[HSE06 hybrid DFT] As1 Zn1 (Pbca), -2.4% uniaxial strain along [010], other dimensions held: computed E_g^dir = 1.452 eV
[HISS] In2 Mg1 O6 Zn2 (R3m), -1% biaxial strain in the (11-20) plane: computed E_g^dir = 3.564 eV